Calculated properties

rhombohedral HfMo3C2N2 in R-3m by PET-OMat-S (machine-learned potential) → V/N 10.8 Å^3/atom
AgCuBr6 in P312 by PBEsol → D(E) averaged from about 0.2 eV below to about 0.2 eV above EF 1.165 states/eV per atom
Rb4AuI2Cl in P2/m by PET-OMat-S (machine-learned potential) → V/N 46.8 Å^3/atom
orthorhombic ScTi2As in Cmcm by WC → total magnetic moment per atom 0.21 μB/atom
monoclinic Ba4SbBr5 in C2/m by SevenNet-l3i5 (machine-learned potential) (remark: without LO-TO splitting) → top zone-centre optical mode 110 cm⁻¹
tetragonal ordered Hf0.25Zr0.75O2 in I-42m, +0.75% biaxial strain in the (100) plane by PET-OMat-S (machine-learned potential) → strain energy 1.451 meV per atom, average of the two in-plane principal stresses (tension taken as positive) 2.636 GPa
rhombohedral Ca4HgPb2 in R-3m by PET-MAD-S 1.6 (machine-learned potential) → E_form -0.68 eV atom⁻¹
pyrite-type PtN2 by r2SCAN → electron band mass 0.57 m₀
rhombohedral ordered Mg0.6Hg0.4S0.2Te0.8 in R3m, +2% uniaxial strain along [1-100] by PBEsol → V/N 31.8 Å^3/atom
trigonal AgLi2IrH6 in P-3m1, -0.5% biaxial strain in the (0001) plane by HSE06 → calculated VBM–CBM gap 3.06 eV
calcite-type FeBO3, -2% uniaxial strain along [0001] by PBEsol → total magnetic moment per atom 0.00 μB/atom
orthorhombic Au2HgSiS2Se2 in Fmm2 by HSE06 → calculated VBM–CBM gap 0.48 eV
hexagonal CsIrS2 in P63/mmc by LDA → electron band mass 0.37 m₀
cubic Co2NiAl in Fm-3m, +1.6% uniaxial strain along [111], other dimensions held by BEEF-vdW → D(E) averaged from about 0.2 eV below to about 0.2 eV above EF 0.800 states/eV per atom, average electron speed at the Fermi level 2.632 10⁵ m/s, near-EF spin polarization -40.36 %, maximum local spin moment 1.151 μB, strain energy 3.063 meV per atom, uniaxial stress σ (positive in tension) 5.494 GPa
tetragonal VNbWRu3 in P4mm, -0.8% biaxial strain in the (001) plane by r2SCAN → V/N 14.6 Å^3/atom
trigonal Zr6Ge2N in P-31m, -2% biaxial strain in the (11-20) plane by r2SCAN → V/N 20.1 Å^3/atom